DFT results

compound, symmetry, system, functional, remark, result
Ir2NbVO8, "Pmmm, orthorhombic", "N_O (next to 1 Ir and 2 Nb), 1 in 16", AM05, -, density of states within about 0.4 eV of the Fermi level 0.520 states/eV per atom; net spin moment of the cell 0.000 μB; largest spin moment on one atom 0.001 μB
PaN, "Fm-3m, cubic", "neutral H_i, 32-atom cell", r2SCAN, -, density of states within about 0.4 eV of the Fermi level 0.669 states/eV per atom
NbMoSe4, "P-6m2, hexagonal", "neutral O_i, 24-atom cell", PBE+D3(BJ), -, density of states within about 0.4 eV of the Fermi level 0.252 states/eV per atom
VSe, "P63/mmc, hexagonal", "(11-20) surface plane, 5.5 Å film", r2SCAN+rVV10, not the ground state, density of states within about 0.4 eV of the Fermi level 0.480 states/eV per atom; spin polarisation near the Fermi level 13.52 %; largest spin moment on one atom 2.028 μB
Nb2WVO8, "P2/m, monoclinic", -, PBEsol, doubtful: the cell's symmetry or starting geometry may have kept it from a lower structure, density of states within about 0.4 eV of the Fermi level 0.482 states/eV per atom; spin polarisation near the Fermi level 26.39 %; largest spin moment on one atom 1.289 μB
NaGa4, "I4/mmm, tetragonal", -, r2SCAN, -, density of states within about 0.4 eV of the Fermi level 0.214 states/eV per atom
VSnSe4, P2/m, "Br substituting for Se (next to 2 Sn and 1 V), 25% Br", LDA, -, density of states within about 0.4 eV of the Fermi level 0.590 states/eV per atom
Ta2AsP, "Imm2, orthorhombic", "neutral As_Ta (next to 2 As and 4 P), 36-atom cell", r2SCAN+SOC, -, density of states within about 0.4 eV of the Fermi level 0.267 states/eV per atom
Nb4NiSi, "P4/mcc, tetragonal", -, SCAN, -, density of states within about 0.4 eV of the Fermi level 0.794 states/eV per atom
ScCu2N2Cl, P-6m2, "neutral Cl-on-N antisite, 24-atom cell", PBEsol, -, density of states within about 0.4 eV of the Fermi level 0.678 states/eV per atom
TiMoN2, "P3m1, trigonal", "O_N (site 2 of 4), 25% O", PBE, "doubtful: the average over energy may be far from the value at the Fermi level itself, and can even change the other way", density of states within about 0.4 eV of the Fermi level 0.517 states/eV per atom
In3GaAs2N2, Pm, -, LDA, -, density of states within about 0.4 eV of the Fermi level 0.094 states/eV per atom
TaNbS2Se2, "P-6m2, hexagonal", -, PBE+D3(BJ), doubtful, density of states within about 0.4 eV of the Fermi level 0.668 states/eV per atom
GeSb2Te4, "R-3m, rhombohedral", -, r2SCAN, -, density of states within about 0.4 eV of the Fermi level 0.429 states/eV per atom
Hf2Zr3N5, C2/m, "neutral Zr vacancy (site 1 of 2), 30-atom cell", r2SCAN, -, density of states within about 0.4 eV of the Fermi level 0.244 states/eV per atom
PdCoSi4, "P4/mmm, tetragonal", "Cu_Pd, 1 in 4", PBEsol, -, density of states within about 0.4 eV of the Fermi level 0.249 states/eV per atom